Computed values

[PET-OMAD-S (machine-learned potential)] AuGaSc (C2/m): elastic Debye temperature = 255.4 K
[GGA-PBEsol] Co₆RhRu (Pmm2), +1% biaxial strain in the (001) plane: volume = 11 Å³ per atom
[CHGNet 0.3.0 (machine-learned potential)] ZrPtAl (P-62m), -1% uniaxial strain along [1-100]: energy relative to the unstrained cell = 0.253 meV/atom, uniaxial stress, positive in tension = -0.439 GPa
[GGA-PBEsol] CuPdPtRu (F-43m): lowest optical phonon at the zone centre (negative if imaginary) = 120.2 cm⁻¹
[LDA] NiTa₇ (I4/mmm), at 4.5 GPa: density of states within about 0.2 eV of the Fermi level = 0.734 states/eV per atom
[r²SCAN] K2CrAs2O8 (Pba2): net moment = 0.2 μB per atom
[r²SCAN] TaMo2 (P63/mmc): energy of formation = 0.1 eV per atom
[PET-OMAD-S (machine-learned potential)] Ga₃In₃PSb₅ (Pmm2): lowest optical phonon at the zone centre (negative if imaginary) = 36.81 cm⁻¹